We ran r2SCAN+rVV10 on Hf1 Mg1 Zn1 (P4/nmm) and found that its V/N is 18.9 A^3/atom.